Computed values

Task: estimate the r²SCAN + SOC result for electrons in K2CuNbSe4 (Fddd).
Answer: Seebeck coefficient at 600 K (doping 1e+18 per cm³) -688 μV/K, Seebeck coefficient at 600 K (doping 1e+19 per cm³) -490 μV/K, Seebeck coefficient at 600 K (doping 1e+20 per cm³) -293 μV/K and Seebeck coefficient at 600 K (doping 1e+21 per cm³) -108 μV/K

Task: estimate the r²SCAN + SOC result for hole carriers in monoclinic yttrium sesquioxide (No. 12).
Answer: Seebeck coefficient at 600 K (doping 1e+18 per cm³) 813 μV/K, Seebeck coefficient at 600 K (doping 1e+19 per cm³) 615 μV/K, Seebeck coefficient at 600 K (doping 1e+20 per cm³) 417 μV/K and Seebeck coefficient at 600 K (doping 1e+21 per cm³) 227 μV/K